interstitial O near the interface of amorphous HfO2 on amorphous InGaZnO4, 1.8 Å into the amorphous HfO2 from interface 1, bonded to 3 Hf at charge +2, bonded to 1 Ga + 2 Hf + 1 In at charge -2 / HSE06 (remark: one site in one model; the defect moves or rebonds away from this site) / total spin magnetic moment (q = -1) 1 Bohr magnetons / d(O–Hf), shortest bond of the O atom, q = -1 2.068 angstrom / intrinsic atomic orbital (IAO) partial charge of O in charge state -1 -0.81 e / largest Hirshfeld atomic magnetic moment, on O, in charge state -1 0.50 Bohr magnetons
H2 adsorbed on 4H-SiC(0001), with one OH on each top Si atom, coverage 1.02 per nm², intact / HSE06-D3//r2SCAN+rVV10 (remark: not checked against measurements; an idealized termination) / adsorption energy, negative when adsorption is favourable -0.06 eV
a-In-Ga-O (cation ratio In:Ga = 1:2), Ga atom (neighbours O at 1.81, 1.83 and 1.84 Å; nearest metal In at 2.81 Å; 2.96 Å from the defect) at an O vacancy holding one H (charge 0; as H on metal; the missing O was bonded to 3 In and 1 Ga; nearest metals Ga at 1.8 Å, In at 2.2 Å, In at 2.4 Å, In at 2.8 Å and Ga at 3.0 Å) / LAK on r2SCAN geometries (remark: not checked against measurements; a learned potential made the glass; the isotropic part lacks core polarization; this form is never the stable one in HSE06) / ⁶⁹Ga isotropic HFC constant 976 MHz / ⁶⁹Ga principal HFCC (smallest in magnitude) 911 MHz / principal value of A(⁶⁹Ga) with the second-largest magnitude 913 MHz / largest-magnitude ⁶⁹Ga A-tensor principal component 1103 MHz
clean Cu(111), reaction HBpin → B(pin)* + H* (HBpin = pinacolborane), 0.88 nm² cell / optB88-vdW//r2SCAN+rVV10 (remark: r2SCAN+rVV10 missed its lab check on barriers) / transition-state energy relative to the adsorbed state 0.64 eV / saddle-point energy relative to the isolated reactants 0.03 eV
gaseous i-C3F7⁻, singlet, anion of: heptafluoroisopropyl radical / ωB97X-D3(BJ) / minimum Hirshfeld charge on a single F atom -0.17 e / Hirshfeld charge of the most positive fluorine atom -0.11 e / minimum Hirshfeld charge on a single C atom -0.30 e / Hirshfeld charge of the most positive carbon atom 0.13 e
Ta_Ru in a-Ru50Ta50, mean over sites / r2SCAN (remark: a learned potential made the glass) / Bader charge of Ta 0.74 e / V_B(Ta) 14.7 Å³ / magnetic moment of Ta 0.0 Bohr magnetons / shortest interatomic distance from Ta 2.52 angstrom
beta-silicon nitride, antisite N on the Si sublattice, charge +2, spin 1/2, about Cs symmetry, nucleus: N with 2 Si at 1.72 Å, with the most spin / PBEsol on HSE06 geometries / ¹⁴N isotropic hyperfine coupling constant 16.9 MHz / ¹⁴N dipolar HFCC A_dip (A∥ = A_iso + 2A_dip) 31.4 MHz / e²Qq/h (¹⁴N) 4.30 MHz / integrated spin magnetization in the atom's Voronoi volume 0.665 electrons
a-Ga-Zn-O (cation ratio Ga:Zn = 1:5), Zn atom (bonded to 4 O; 3.61 Å from the defect) at interstitial H (charge -1; as H on metal; nearest metals Zn at 1.7 Å, Zn at 1.8 Å, Zn at 2.6 Å, Zn at 3.3 Å and Zn at 3.3 Å) / r2SCAN (remark: not checked against measurements; a learned potential made the glass; usually not the lowest form at this charge; without the cell's charged background, about 0.2 eV higher per unit of positive charge; with the core hole its sign may differ) / initial-state zinc 1s core-electron binding energy minus its mean value in the film without defects 0.16 eV / Zn 1s binding energy shift in the initial-state approximation, relative to the same atom without the defect -0.02 eV
interstitial Cl in non-crystalline In2O3, at a site where it rests at charge -1 as a chloride ion, with Cl bonded to In at 2.56 Å, In at 2.97 Å, Fermi level at the conduction band minimum, against ½Cl2 / HISS (remark: a learned potential made the glass; not checked against measurements; one site in one model) / E^f (q = -1) -0.85 eV
H-covered Si(001)-2×1, strained by −1.5% in its plane, reaction BH3(g) + H* → BH2* + H2(g) (exchange with a surface group; the two bonds swap partners) at a surface Si atom, 2.29 nm² cell / HSE06-D3(BJ)//r2SCAN+rVV10 (remark: not checked against measurements; a higher saddle may lie on the way; no saddle was found) / forward reaction barrier from the adsorbed state 0.88 eV
gaseous Cu(NH2), name: amidocopper / CCSD(T)//ωB97X-D3(BJ) (remark: not checked against measurements) / vertical IE 8.45 eV / adiabatic ionization energy (AIE) 7.95 eV / vertical electron affinity 0.68 eV / electron affinity E(optimized neutral) − E(optimized anion) 0.69 eV / anion VDE 0.75 eV
cyclo[CH(SiH2)CHCHCHCH]_ads → cyclo[CH(SiH)CHCHCHCH]_ads + H_ads at the Ni/Si-terminated NiSi(111) surface / optB88-vdW//rev-vdW-DF2 (remark: the same calculation in rev-vdW-DF2 missed its lab check; the surface itself rearranges; a lower path, on which other bonds change too, may exist) / activation energy from the adsorbed reactant 0.56 eV
gas-phase reaction [TiMe4]2 → 2 TiMe4 / r2SCAN-D4//PBE0-D3(BJ) (remark: not checked against measurements) / enthalpy of dissociation at 298 K 0.0 kJ mol⁻¹
gaseous Al(O2CH), name: (formato)aluminium / ωB97M-V//ωB97X-D3(BJ) / cation relaxation energy (E_relaxed − E_neutral geometry) -0.32 eV
gas-phase dissociative electron attachment e⁻ + AlMe(NH2) → AlMe + NH2⁻ / ωB97M-V//ωB97X-D3(BJ) (remark: not checked against measurements) / reaction threshold energy from thermochemistry at 0 K 2.17 eV
Al3Li (Pm-3m), Li vacancy / PBEsol + dilute-defect thermodynamics with r2SCAN vibrations (remark: the same calculation in r2SCAN missed its lab check on diffusion in compounds) / log10 c_eq (per lattice site) at 400 °C, stoichiometric composition -5.4 / log10 of the equilibrium defect site fraction (per lattice site) at 400 °C, 0.2 at.% Al excess -5.3 / log10 of the equilibrium defect site fraction (per lattice site) at 400 °C, 0.2 at.% Li excess -5.4